Simulation summary

- 4H-SiC, vacancy-F pair (V<sub>Si</sub>–F<sub>C</sub>), 4H polytype, Si(h) and C(k) sites, q = +2, S = 3/2, symmetry ~Cs: DD-PBE0 on HSE06 geometries (remark: a state with opposed spins is lower; not HSE06's ground state) net spin on all the C atoms 2.79 electrons, net spin on all the F atoms 0.02 electrons, net spin on all the Si atoms 0.19 electrons